Calculated properties

With r2SCAN+rVV10, we obtain for NaSr$_6$Ni$_8$Ir$_2$Zn$_3$Si$_2$ (space group #164) (element: Na) a Na EFG V$_{zz}$ of -0.01 10²¹ V/m², a Na quadrupolar asymmetry parameter η$_Q$ of 0.00, a QCC of ²³Na of 0.03 MHz and a zero-field quadrupolar resonance frequency of ²³Na of 0.02 MHz.